DFT results

gaseous YCl3(NMe3) (name: trichloro(trimethylamine)yttrium) was studied in ωB97X-D3(BJ), where its ZPE equals 3.453 eV.